{"compound": "TiN: the TiN(001) surface with 1 N, 1 O and 2 H added, structure 08a0b0", "method": "DFT-r2SCAN", "total energy change from the initial state [eV]": -5.71}
{"compound": "SrMg2Bi2", "space_group": "P-3m1", "method": "r2SCAN+rVV10", "formation energy from the elements [eV per atom]": -0.8}